Calculated properties

1. orthorhombic TiNiSi₂ (Pmmn): PW91 (remark: doubtful: it includes the strain energy of another functional's geometry) formation energy from the elements -0.47 eV atom⁻¹
2. trigonal CdZnO₂ (P3m1): PBEsol formation energy from the elements -1.19 eV atom⁻¹
3. HgPb3S4 (Pm-3m): PET-OMat-S (machine-learned potential) formation energy from the elements -0.38 eV atom⁻¹
4. orthorhombic MgZn₄S₅ (Imm2): r²SCAN formation energy from the elements -1.12 eV atom⁻¹
5. Sb₃InGa₂Se₆Te₃, two-dimensional crystal: PBEsol formation energy from the elements -0.28 eV atom⁻¹
6. orthorhombic InGaAsSb (Pmm2): SevenNet-l3i5+D3(BJ) (machine-learned potential) formation energy from the elements -0.13 eV atom⁻¹
7. InGaNSb (P3m1): PBEsol formation energy from the elements 0.10 eV atom⁻¹
8. Sn2S3Se (Pmn21): r2SCAN+D3(BJ) (remark: doubtful: it includes the strain energy of another functional's geometry) formation energy from the elements -0.55 eV atom⁻¹